Computed values

Task: estimate the MS-B86bl result for the neodymium iridium phosphide NdIrP (I4$_1$md).
Answer: average DOS within approximately ±0.2 eV of the Fermi level 0.639 states/eV per atom, spin polarization near the Fermi level 18.06 % and maximum local spin moment 2.738 μ_B

Q: What does HSE06 give for the ruthenium gallium boride Ru$_3$Ga$_2$B$_2$ (Cmmm)?
A: The average DOS within approximately ±0.2 eV of the Fermi level is 0.249 states/eV per atom, the modulus of rigidity (Hill average) is 74.10 GPa, the VRH Young's modulus is 202.8 GPa, the Poisson's ratio (Hill) is 0.368, the aggregate compressional wave velocity V$_P$ is 6.009 km s⁻¹ and the transverse acoustic velocity v$_T$ in polycrystalline form is 2.745 km s⁻¹.

Q: What does TM give for CoAgInBi (Pmn21) (-0.75% uniaxial strain along [100])?
A: The average DOS within approximately ±0.2 eV of the Fermi level is 0.587 states/eV per atom.

Q: What does GGA-PBEsol give for MoRh (P4/mmm) (-0.8% biaxial strain in the (001) plane)?
A: The average DOS within approximately ±0.2 eV of the Fermi level is 0.522 states/eV per atom, the average Fermi velocity is 7.322 10⁵ m/s, the E(ε) − E(0) is 2.901 meV atom⁻¹ and the avg. in-plane stress (+ = tension) is -4.072 GPa.

Q: What does MS0 give for MnP-type WP (Pnma) (+1.5% uniaxial strain along [010], other dimensions held)?
A: The average DOS within approximately ±0.2 eV of the Fermi level is 0.380 states/eV per atom.

Q: What does LDA give for the Ta-Mn-Pd compound TaMnPd$_2$ (I4/mmm) (remark: not the ground state)?
A: The average DOS within approximately ±0.2 eV of the Fermi level is 0.654 states/eV per atom, the average Fermi velocity is 4.102 10⁵ m/s, the spin polarization near the Fermi level is -31.79 %, the maximum local spin moment is 2.357 μ_B, the magneto-crystalline anisotropy energy per atom (positive values indicate an easy axis) is -0.906 meV atom⁻¹ and the MCA energy density (+ easy axis, − easy plane) is -10.34 MJ/m³.

Q: What does r²SCAN give for the Ta-Fe compound Ta$_7$Fe (I4/mmm)?
A: The average DOS within approximately ±0.2 eV of the Fermi level is 0.849 states/eV per atom.

Q: What does r²SCAN give for GeSnC (I4$_1$md)?
A: The average DOS within approximately ±0.2 eV of the Fermi level is 0.298 states/eV per atom.

Task: estimate the r²SCAN result for TiPd5Si (P4/mmm).
Answer: average DOS within approximately ±0.2 eV of the Fermi level 0.431 states/eV per atom, modulus of rigidity (Hill average) 76.75 GPa, VRH Young's modulus 203.0 GPa, elastic stiffness c11 268.5 GPa, elastic stiffness c12 162.8 GPa and elastic stiffness c13 140.7 GPa

Task: estimate the HISS result for the Mg-Zn-Pt compound MgZnPt$_6$ (Fm$\bar{3}$m) (-1.6% biaxial strain parallel to (111)).
Answer: average DOS within approximately ±0.2 eV of the Fermi level 0.602 states/eV per atom, E(ε) − E(0) 10.95 meV atom⁻¹ and avg. in-plane stress (+ = tension) -7.790 GPa

Task: estimate the r2SCAN+D3(BJ) result for the rhenium tungsten sulfide ReW$_2$S$_6$ (Cm).
Answer: average DOS within approximately ±0.2 eV of the Fermi level 0.503 states/eV per atom

Task: estimate the HSE06 result for the silver copper gallium telluride AgCu$_2$GaTe$_4$ (I$\bar{4}$2m) (-1% biaxial strain parallel to (001)).
Answer: average DOS within approximately ±0.2 eV of the Fermi level 0.540 states/eV per atom